We ran r2SCAN+D3(BJ)-ATM on AgTi<sub>3</sub>S<sub>6</sub>(11-20) surface (R-3, No. 148) (5.8 Å slab) and found that its density of states within about 0.2 eV of the Fermi level is 0.952 states/eV per atom.

We ran HSE06 hybrid DFT on a film, in (100) orientation, of Ga<sub>3</sub>Ta<sub>5</sub> (about 10 Å thick, with germanium in place of the outermost gallium) and found that its density of states within about 0.2 eV of the Fermi level is 0.483 states/eV per atom.

When the (110) surface of Ti3V (Cmcm) (10.8 Å film) is calculated with DFT (PBEsol), the density of states within about 0.2 eV of the Fermi level is 1.442 states/eV per atom.

When TiNaCs<sub>2</sub>Cl<sub>6</sub> (Fm-3m, No. 225) is calculated with vdW-DF2, the density of states within about 0.2 eV of the Fermi level is 0.769 states/eV per atom, the spin polarisation near the Fermi level is 100 % and the largest spin moment on one atom is 0.869 μB.